Calculated properties

| compound | symmetry | system | theory | remark | VBM depth below vacuum [eV] |
|---|---|---|---|---|---|
| KPdH (potassium palladium hydride) | No. 63 | (100)-oriented surface, 10.9 Å slab | vdW-DF2 | - | 3.49 |
| TiHfSSe3 | No. 6 | nanosheet, N = 2 layers | HISS+SOC | doubtful: this k-mesh is coarse for a metal | 6.03 |
| MgPbSnSe3 (magnesium lead tin selenide) | No. 156 | (11-20)-oriented surface, 4.1 Å slab | HISS | - | 5.72 |
| RbLiBr2 (rubidium lithium bromide) | No. 71 | (100)-oriented surface, 10.7 Å slab | DFT (PBEsol) | - | 5.87 |
| Sr2ScO3Cl | P4/nmm | (100) surface, 10.2 Å film | BEEF-vdW | - | 4.74 |
| Ag2K2GeS4(001) surface | No. 70 | 15.5 Å slab | DFT (r2SCAN) | - | 5.06 |
| Na2Tl3Br5 (sodium thallium bromide) | - | (100)-oriented film, about 13 Å thick, orientation given in the ordered crystal's axes, with indium in place of the outermost thallium | HSE12+SOC | - | 6.44 |
| Sc2Te3 (scandium telluride) | No. 11 | (010)-oriented surface, 8.1 Å slab | HSE12s | - | 5.92 |